First-principles data

SrScAsH2 (No. 63) by r2SCAN meta-GGA → real part of the relative permittivity at 633 nm 11, imaginary part of the dielectric function at 633 nm 3.9